## a-InGaZnO4 at a low density of 5.53 g/cm³, O atom (bonded to 3 In and 1 Ga at 2.11 to 2.23 Å), pristine structure from quench run 8
r2SCAN results
remark: such values missed their lab check; a learned potential made the glass
nuclear quadrupole coupling constant C_Q of ¹⁷O: -2.26 MHz
quadrupolar asymmetry parameter ηQ: 0.71